DFT results

When amorphous Hf39La26Al24Ta11 oxide is calculated with r²SCAN+rVV10 (remark: a learned potential made the glass), the harmonic heat capacity (100 K) is 0.140 J/(g K), the harmonic heat capacity (150 K) is 0.206 J/(g K), the harmonic heat capacity (200 K) is 0.259 J/(g K), the harmonic heat capacity (250 K) is 0.298 J/(g K), the harmonic heat capacity (300 K) is 0.327 J/(g K) and the harmonic heat capacity (400 K) is 0.365 J/(g K).
We ran r2SCAN meta-GGA on amorphous Co0.87Nb0.13 (remark: a learned potential made the glass; some cells are partly ordered) and found that its harmonic heat capacity (500 K) is 0.383 J/(g K) and its harmonic heat capacity (600 K) is 0.386 J/(g K).
When amorphous Hf76La16Si8 oxynitride with 44% N is calculated with r²SCAN+rVV10 (remark: a learned potential made the glass), the harmonic heat capacity (500 K) is 0.311 J/(g K) and the harmonic heat capacity (600 K) is 0.321 J/(g K).
When amorphous silicon-boron-nitrogen-hydrogen (15 at.% Si, 22 at.% B, 31 at.% N and 32 at.% H, density 1.967 g/cm³) is calculated with r²SCAN+rVV10 (remark: a learned potential made the glass), the harmonic heat capacity (100 K) is 0.251 J/(g K), the harmonic heat capacity (150 K) is 0.427 J/(g K), the harmonic heat capacity (200 K) is 0.601 J/(g K), the harmonic heat capacity (250 K) is 0.769 J/(g K), the harmonic heat capacity (300 K) is 0.926 J/(g K) and the harmonic heat capacity (400 K) is 1.19 J/(g K).